Calculated properties

Crystal & Symmetry & Method & Remark & net magnetic moment μ [μ_B/atom] & experiment \\
\hline
La$_{4}$CoNi & P2$_{1}$/m & r2SCAN & - & 0.00 & - \\
rhombohedral ferric sulfate & - & r²SCAN+U & - & 0.00 & - \\
Sr$_{2}$DyTaO$_{6}$ & P2$_{1}$/c & r²SCAN+rVV10 & 4f moments left out & 0.00 & - \\
Mg$_{2}$AgIn & Fm$\bar{3}$m & r2SCAN & - & 0.00 & - \\
Ho$_{2}$Co$_{12}$Si$_{7}$ & P$\bar{6}$ & r2SCAN & 4f moments left out & 0.00 & - \\
YAu$_{2}$Si$_{2}$ & I4/mmm & PBEsol & - & 0.00 & - \\
Sr3UO6 & P21/c & r2SCAN & - & 0.00 & - \\
SrZnOTe & Cmcm & r2SCAN & - & 0.00 & - \\
Ag2FeGeS4 & Pmn21 & r2SCAN & - & 0.00 & - \\
MgBe$_{2}$Se$_{3}$ & Cc & HSE06 & - & 0.00 & - \\
Sc3SiTe2 & Immm & r²SCAN+rVV10 & - & 0.00 & - \\
LiGeF$_{3}$ & R3m & r²SCAN+rVV10 & - & 0.00 & - \\
VRu4Ga3 & R-3m & r2SCAN & - & 0.00 & - \\
Pb$_{3}$ZrTi$_{2}$O$_{9}$ & Pmm2 & r2SCAN & - & 0.00 & - \\
LiAg$_{2}$Ge & Fm$\bar{3}$m & r2SCAN & - & 0.00 & - \\
In6Sn & R-3 & r2SCAN & - & 0.00 & - \\
NaGaP & C2/m & r2SCAN & - & 0.00 & - \\
SrIn2O4 & Pnma & r2SCAN & - & 0.00 & - \\
La$_{4}$ZnTe$_{3}$ & Cmmm & r2SCAN & - & 0.00 & - \\
Cu2InAlSe4 & I-4 & r2SCAN & - & 0.00 & - \\
calcium-ferrite-type CaGa$_{2}$O$_{4}$ & Pnma & r2SCAN & - & 0.00 & - \\
Sc$_{2}$AsS & R$\bar{3}$m & r2SCAN & - & 0.00 & - \\
Sr2RhHfO6 & P21/c & r2SCAN & - & 0.10 & - \\
Fe$_{5}$Ni$_{3}$ & Cmmm & r2SCAN & - & 2.06 & Fe0.625Ni0.375 (alloy): saturation moment per atom 1.914 μB (2 K, mean moment, mainly fcc) \\